Na<sub>2</sub>LiInI<sub>4</sub> (I4/mmm, no. 139); HSE06; volumetric mass density 3.959 g/cm^3; mean NN distance 3.088 Å; a-axis lattice constant 6.661 Å; cell length c 12.77 Å; ⟨d⟩ from the In site to its 6 NNs 3.392 Å
beta-Ti<sub>3</sub>Au; r2SCAN; volumetric mass density 8.584 g/cm^3; mean NN distance 2.619 Å; a-axis lattice constant 5.089 Å; ⟨d⟩ from the Au site to its 12 NNs 2.845 Å [lab value: a = 5.096 Å (A15, X-ray diffraction)]
Ca<sub>3</sub>Bi<sub>2</sub> (P-3m1, no. 164); PBEsol; volumetric mass density 5.292 g/cm^3; mean NN distance 3.203 Å; a-axis lattice constant 5.309 Å; cell length c 6.919 Å; Ca-site bond distance averaged over the first neighbor shell 3.595 Å
SnAg₂STeSe (Cc, no. 9); r2SCAN; volumetric mass density 5.596 g/cm^3; mean NN distance 2.562 Å; a-axis lattice constant 13.09 Å; b lattice parameter 7.444 Å; cell length c 6.984 Å; conventional unit cell angle β 90.36 degrees
Cu<sub>2</sub>MnSnSSe<sub>3</sub> (Cm, no. 8); r2SCAN; volumetric mass density 5.189 g/cm^3; mean NN distance 2.373 Å; a-axis lattice constant 8.044 Å; b lattice parameter 8.054 Å; cell length c 6.907 Å; conventional unit cell angle β 125.4 degrees
Li<sub>3</sub>GaP<sub>2</sub>O<sub>8</sub> (C2/m, no. 12); r2SCAN; volumetric mass density 3.533 g/cm^3; mean NN distance 1.649 Å; a-axis lattice constant 8.026 Å; b lattice parameter 5.320 Å; cell length c 6.174 Å; conventional unit cell angle β 90.49 degrees
LaSbAs (P-6m2, no. 187); r2SCAN; volumetric mass density 6.705 g/cm^3; mean NN distance 3.008 Å; a-axis lattice constant 4.812 Å; cell length c 4.144 Å; ⟨d⟩ from the La site to its 12 NNs 3.466 Å
ordered HgSe<sub>0.25</sub>Te<sub>0.75</sub> (Pm, no. 6); r2SCAN; volumetric mass density 7.712 g/cm^3; mean NN distance 2.760 Å; a-axis lattice constant 7.514 Å; b lattice parameter 4.578 Å; cell length c 7.914 Å; conventional unit cell angle β 90.04 degrees
PbZn3S4 (P-43m); r2SCAN; volumetric mass density 4.785 g/cm^3; mean NN distance 2.430 Å; a-axis lattice constant 5.692 Å; ⟨d⟩ from the Pb site to its 4 NNs 2.754 Å
LiAg<sub>3</sub>TiS<sub>4</sub> (P-43m, no. 215); r2SCAN; volumetric mass density 4.032 g/cm^3; mean NN distance 2.445 Å; a-axis lattice constant 5.931 Å; average distance from S to its 5 nearest neighbors 2.528 Å
La<sub>2</sub>Pd<sub>2</sub>PNO<sub>2</sub> (P4mm, no. 99); PBEsol; volumetric mass density 7.135 g/cm^3; mean NN distance 2.258 Å; a-axis lattice constant 4.145 Å; cell length c 7.689 Å; ⟨d⟩ from the N site to its 4 NNs 2.087 Å
cubic CsK<sub>2</sub>Sb, (001) in-plane biaxial strain of -1%; r2SCAN; volumetric mass density 3.459 g/cm^3; mean NN distance 3.730 Å; shortest center-to-vertex distance in the K coordination polyhedron 3.730 Å; longest K bond length in the first coordination shell 3.730 Å; relative change in the (001) interplanar spacing 0.861 %
Rb<sub>3</sub>LuBr<sub>5</sub>Cl (P1, no. 1); r2SCAN; volumetric mass density 3.703 g/cm^3; mean NN distance 2.872 Å; a-axis lattice constant 7.654 Å; b lattice parameter 8.073 Å; cell length c 8.290 Å; average nearest-neighbor distance for chlorine atoms 2.565 Å
Pb<sub>2</sub>Sn<sub>2</sub>Se<sub>2</sub>STe (Pmmm, no. 47); r2SCAN; volumetric mass density 6.952 g/cm^3; mean NN distance 3.015 Å; a-axis lattice constant 4.325 Å; b lattice parameter 6.192 Å; cell length c 8.647 Å; average distance from Se to its 6 nearest neighbors 3.072 Å
MgZnGeSe<sub>2</sub>S<sub>2</sub> (C2, no. 5); PBEsol; volumetric mass density 4.008 g/cm^3; mean NN distance 2.327 Å; a-axis lattice constant 7.737 Å; b lattice parameter 10.49 Å; cell length c 5.426 Å; conventional unit cell angle β 133.7 degrees
MoAu5 (Cmmm); r2SCAN (remark: not the ground state); volumetric mass density 17.00 g/cm^3; mean NN distance 2.845 Å; a-axis lattice constant 4.288 Å; b lattice parameter 12.14 Å; cell length c 4.055 Å; ⟨d⟩ from the Mo site to its 12 NNs 2.908 Å
MgAl2Te4 (R-3m); r²SCAN+D3(BJ); volumetric mass density 4.532 g/cm^3; mean NN distance 2.619 Å; a-axis lattice constant 4.211 Å; cell length c 42.13 Å; Te-site bond distance averaged over the first neighbor shell 2.654 Å
MgZnHg2O4 (P-1); HSE06; volumetric mass density 8.659 g/cm^3; mean NN distance 2.011 Å; a-axis lattice constant 3.166 Å; b lattice parameter 5.782 Å; cell length c 6.414 Å; average distance from Mg to its 6 nearest neighbors 2.140 Å
SrPt2SiAl (I-4m2); r2SCAN; volumetric mass density 9.155 g/cm^3; mean NN distance 2.639 Å; a-axis lattice constant 4.232 Å; cell length c 10.79 Å; ⟨d⟩ from the Si site to its 4 NNs 2.470 Å
CdZnGa<sub>4</sub>O<sub>8</sub> (R3m, no. 160); r2SCAN; volumetric mass density 6.355 g/cm^3; mean NN distance 1.950 Å; a-axis lattice constant 5.989 Å; cell length c 14.75 Å; Ga-site bond distance averaged over the first neighbor shell 1.994 Å
PtCu<sub>2</sub>Ga (P4/mmm, no. 123); r2SCAN; volumetric mass density 12.39 g/cm^3; mean NN distance 2.618 Å; a-axis lattice constant 3.703 Å; cell length c 3.831 Å; ⟨d⟩ from the Pt site to its 12 NNs 2.649 Å
GaB<sub>2</sub>NP<sub>2</sub> (P3m1, no. 156); r2SCAN; volumetric mass density 3.932 g/cm^3; mean NN distance 1.834 Å; a-axis lattice constant 3.205 Å; cell length c 7.941 Å; P-site bond distance averaged over the first neighbor shell 1.971 Å
SnCGeSi<sub>5</sub> (Pmm2, no. 25); r2SCAN; volumetric mass density 3.731 g/cm^3; mean NN distance 2.203 Å; a-axis lattice constant 3.776 Å; b lattice parameter 7.606 Å; cell length c 5.326 Å; average distance from Sn to its 4 nearest neighbors 2.515 Å
MgSc<sub>3</sub>Fe<sub>2</sub> (P4/mmm, no. 123); r2SCAN; volumetric mass density 4.209 g/cm^3; mean NN distance 2.734 Å; average distance from Fe to its 8 nearest neighbors 2.684 Å